{"compound": "CoCu2Ni", "space_group": "Pmmm", "method": "MACE-MPA-0 (machine-learned potential)", "bulk modulus [GPa]": 157}
{"compound": "Pt2S3Se3Sn2Te2", "space_group": "Pm", "method": "MACE-MPA-0 (machine-learned potential)", "remark": "doubtful: it relaxed to a cell whose proportions differ from the given one's by over 8%", "bulk modulus [GPa]": 19}
{"compound": "HgZn2S2Se", "space_group": "Imm2", "method": "PET-OMAD-S (machine-learned potential)", "bulk modulus [GPa]": 65}
{"compound": "Sn4S6TeSe", "space_group": "Pm", "method": "PET-OMAD-S+D3(BJ) (machine-learned potential)", "bulk modulus [GPa]": 38}